DFT results

According to r2SCAN+rVV10, SnLu2Te4 (C2/m, No. 12) has a mass density of 6.89 g/cm^3, an energy above the convex hull of competing phases of 50 meV atom⁻¹ and an atomization energy per atom of 4.38 eV/atom.